rVV10 run on In₂BiSbTe₆ in Pm, monoclinic (remark: without LO-TO splitting) finished: top zone-centre optical mode = 143 cm⁻¹
PBEsol on HSE06 bands with spin–orbit coupling run on ordered Sc₀.₅Al₀.₅N in P4/nmm, tetragonal (remark: doubtful) finished: directionally averaged electron mobility at 300 K = 224.6 cm² V⁻¹ s⁻¹, basal-plane component of the electron mobility tensor at 300 K = 335.9 cm² V⁻¹ s⁻¹, hole mobility at 300 K averaged over x, y and z = 156.2 cm² V⁻¹ s⁻¹, mobility of holes parallel to the basal plane at T = 300 K = 182.7 cm² V⁻¹ s⁻¹
r2SCAN meta-GGA run on CsKNa2Te2 in P4mm, -1.2% biaxial strain in the (110) plane (remark: without LO-TO splitting) finished: top zone-centre optical mode = 180 cm⁻¹
DFT (PBEsol) run on RaBa₅As₃I₃ in Cm, monoclinic (remark: doubtful) finished: direction-averaged hole mass mh (harmonic mean) = 1.172 m_0